Simulation summary

Task: estimate the PBEsol result for Cs2TeI6 [Fm-3m].
Answer: lowest optical-branch frequency at the BZ center (negative for an imaginary mode) 12.62 cm⁻¹, relative permittivity ε_r (electronic contribution, averaged over directions) 5.938, directionally averaged long-wavelength refractive index 2.437 and Δn (n_e − n_o) 0.000

Q: What does MEAM (force field) give for zinc blende SiC?
A: The relative total energy (R3m phase taken as zero) is -387.1 meV atom⁻¹.

Task: estimate the vdW-DF2 result for Ni3Sn3In [Cm].
Answer: ΔE_f 0.04 eV/atom

Q: What does r²SCAN give for a two-dimensional crystal of Mo₂S₃Te?
A: The hole effective mass m_h* harmonically averaged over directions is 1.468 m_e.

Q: What does PET-OMat-S (machine-learned potential) give for Sc₅In₂N₇ [I4/mmm]?
A: The C44 is 130.6 GPa, the isotropic Poisson ratio (VRH) is 0.223, the isotropic aggregate V_P is 7.962 km s⁻¹, the v_t (polycrystal) is 4.757 km s⁻¹ and the θ_D from elastic constants is 684.9 K.

Q: What does SevenNet-l3i5 (machine-learned potential) give for CaTi2GeO6 [Fm-3m]?
A: The G_H is 95.61 GPa, the Hill-averaged Young's modulus is 245.7 GPa, the C11 is 346.2 GPa, the C12 is 112.7 GPa and the C44 is 83.63 GPa.

Task: estimate the PBE+U result for FeGa₂P₃O₁₂ [C2].
Answer: ΔE_f -2.50 eV/atom

Task: estimate the PBE+D3(BJ) result for LaLuAl₂O₆ [I-42m].
Answer: m_e* 0.75 m_e

Task: estimate the PET-OMAD-S (machine-learned potential) result for Bi₃Sb [R3m] (biaxially strained by +1.5% in the (0001) plane).
Answer: lowest optical-branch frequency at the BZ center (negative for an imaginary mode) 48.86 cm⁻¹

Q: What does PBEsol give for a two-dimensional crystal of BiSbS₃?
A: The conduction band minimum below the vacuum level is 5.21 eV.

Q: What does PBEsol give for 2H-GaSb?
A: The lattice constant a is 4.308 Å, the c-axis lattice parameter is 7.095 Å, the ρ is 5.577 g/cc, the mean distance to the closest neighbouring atom is 2.643 Å, the minimum first-shell coordination distance d_min of Sb is 2.643 Å and the maximum first-shell Sb–neighbour separation r_max is 2.654 Å.
In the lab, GaSb (zinc blende, F-43m) shows a density of 5.65 g/cm³.

Task: estimate the PBE result for Cd₃SeTe₂ [P-3m1].
Answer: ρ 6.857 g/cc, mean distance to the closest neighbouring atom 2.979 Å, lattice constant a 4.226 Å, c-axis lattice parameter 10.51 Å and mean distance d_avg of the 6 nearest atoms from the Cd site 3.005 Å

Task: estimate the PET-OMat-S (machine-learned potential) result for NaCl-type SnAs (remark: without LO-TO splitting).
Answer: ω_max(Γ) 79 cm⁻¹

Task: estimate the revPBE result for Sc₂In₂GaN₅ [R3m].
Answer: hole effective mass m_h* harmonically averaged over directions 0.465 m_e

Task: estimate the PBE result for TaW [Cmmm].
Answer: DOS within ~0.2 eV of E_F 0.759 states/eV per atom, Fermi velocity averaged over the Fermi surface 6.318 10⁵ m/s and relative total energy (Amm2 phase taken as zero) 8.40 meV atom⁻¹

Task: estimate the PBE+U result for Sr₆Y₂V₄O₁₅ [C2].
Answer: largest local spin magnetic moment μ_spin 1.860 Bohr magnetons

Task: estimate the PBEsol result for Ag₃In₃SnSb [Pmm2] (uniaxial strain ε = +2.4% along [010]) (remark: doubtful).
Answer: E_strain 2.834 meV atom⁻¹

Task: estimate the PBEsol result for Au4OS [P-43m].
Answer: hole effective mass m_h* harmonically averaged over directions 0.264 m_e, G_H 2.99 GPa, Hill-averaged Young's modulus 8.89 GPa, C11 106.1 GPa, C12 99.07 GPa and C44 2.69 GPa

Task: estimate the rSCAN result for Sc₃AlO₆ [R3] (remark: doubtful: it includes the strain energy of another functional's geometry).
Answer: ΔE_f -3.67 eV/atom

Q: What does LDA give for bct C [I4/mmm]?
A: The G_H is 435.0 GPa, the Hill-averaged Young's modulus is 978.5 GPa, the C11 is 983.6 GPa, the C12 is 192.0 GPa and the C13 is 75.23 GPa.
In the lab, C (diamond, Fd-3m) shows a shear modulus of 511.1 GPa (single crystal, unrelaxed, resolved on {111}<110> slip system, from measured elastic constants) and a Young's modulus of 1100 GPa (approximate value).

Q: What does GFN1-xTB (tight binding) give for Al₂PAs [P3m1] (biaxially strained by +1.2% in the (0001) plane)?
A: The mean atomic volume is 21.8 Å^3/atom.

Task: estimate the r²SCAN result for Pb₂MnTeO₆ [I4/mmm].
Answer: net magnetic moment μ 0.00 μB per atom

Task: estimate the PBEsol result for hcp Cd (-4.5% (0001) biaxial strain, out-of-plane dimension fixed) (remark: doubtful).
Answer: Fermi velocity averaged over the Fermi surface 15.38 10⁵ m/s and E_strain 70.28 meV atom⁻¹

Task: estimate the revPBE result for Pt₂LiAg₃H₄ [C2].
Answer: DOS within ~0.2 eV of E_F 0.117 states/eV per atom

Q: What does PBEsol+D3(BJ) give for argutite (GeO₂) (at p = 9 GPa)?
A: The lowest optical-branch frequency at the BZ center (negative for an imaginary mode) is 112.2 cm⁻¹.

Q: What does PET-OMAD-S+D3(BJ) (machine-learned potential) give for InGaSSe [P-6m2] (biaxially strained by +1.5% in the (0001) plane)?
A: The lowest optical-branch frequency at the BZ center (negative for an imaginary mode) is 21.62 cm⁻¹.

Task: estimate the HSE06 result for MgZnSeTe [Pmm2].
Answer: theoretical direct band gap 2.230 eV

Q: What does PET-OMat-S (machine-learned potential) give for ScAg2 [I4/mmm] (+1% uniaxial strain along [110])?
A: The mean atomic volume is 19.1 Å^3/atom.

Task: estimate the r²SCAN result for CrFe₄B₂Si [I4/mcm].
Answer: DOS within ~0.4 eV of E_F 0.611 states/eV per atom, spin polarization ratio near the Fermi energy -7.51 % and largest local spin magnetic moment μ_spin 2.013 Bohr magnetons

Q: What does LAK give for Mg₃SeTe₂ [Imm2] (+2.25% (010) biaxial strain, out-of-plane dimension fixed)?
A: The E_strain is 9.061 meV atom⁻¹ and the average in-plane stress (tensile positive) is 1.955 GPa.

Task: estimate the PBEsol result for ScGa2AlN4 [P-42m] (-0.5% biaxial strain in the (001) plane).
Answer: hole effective mass m_h* harmonically averaged over directions 1.579 m_e, E_strain 0.406 meV atom⁻¹ and average in-plane stress (tensile positive) -1.042 GPa

Task: estimate the LDA result for Mg6Zn2Te7Se [Imm2] (-2.25% biaxial strain in the (001) plane).
Answer: hole effective mass m_h* harmonically averaged over directions 0.430 m_e